According to LAK on r2SCAN geometries, an O atom (bonded to 2 In and 2 Zn; 3.56 Å from the defect) at an O vacancy (charge +2; the missing O was bonded to 1 In, 1 Ga and 1 Zn; nearest metals In at 2.2 Å, Zn at 2.2 Å, Ga at 2.8 Å, Zn at 3.1 Å and In at 3.5 Å) in low-density amorphous InGaZnO₄ (5.24 g/cm³) (remark: such values missed their lab check; a learned potential made the glass; includes a lasting rearrangement of the glass) has a nuclear quadrupole coupling constant C_Q of ¹⁷O of -2.87 MHz.